Calculated properties

According to r2SCAN with a full core hole, an O atom (neighbours Ga at 1.88 Å (which has 4 O), Zn at 1.97 Å (4 O), In at 2.06 Å (4 O); 2.78 Å from the defect) at an O vacancy (charge +2; the missing O was bonded to 3 In and 1 Ga; nearest metals Ga at 2.1 Å, In at 2.3 Å, In at 2.4 Å, In at 2.5 Å and Zn at 3.1 Å) in am-InGaZnO₄ (1 eV broadening, energy scale calibrated to ZnO's measured peak) (remark: not checked against measurements; a learned potential made the glass; includes a lasting rearrangement of the glass) has an O K-edge σ_abs at peak 1 of 2 of 1.18 Mb and an O K-edge absorption cross section at the 2nd of 2 peaks of 0.82 Mb.